* Co solute at the fcc Rh Σ3 (112)[11̄0] STGB, taking the place of rhodium atoms, 2.83 solute atoms per square nanometre: r2SCAN + Landauer transport (remark: this method missed its lab check on pure metals' clean boundaries; the functionals differ widely on the added resistance; what a magnetic solute adds depends strongly on the functional; may not be converged) spin-up RA product 0.842 fΩ m², spin-down resistance-area product 0.883 fΩ m²